DFT results

[rev-vdW-DF2] PAsO4 in Pnma, orthorhombic: electron effective mass = 1.17 m₀
[DFT-LDA] ordered Na0.5Li0.5GaTe2 in I-4, tetragonal (remark: doubtful): electron effective mass = 0.21 m₀
[r2SCAN+rVV10] ordered In0.5Ga0.5S in R3m, rhombohedral, two-dimensional (2D) nanosheet, 3 monolayers: electron effective mass = 0.22 m₀
[PBE+D3(BJ)] ordered BiSbSe0.5S0.5Te2, two-dimensional (2D) nanosheet: electron effective mass = 0.10 m₀